Ga₂ZnHf in P4/mmm, no. 123
functional: PBEsol
mass density: 10.00 g cm⁻³
N(EF): 0.26 per eV per atom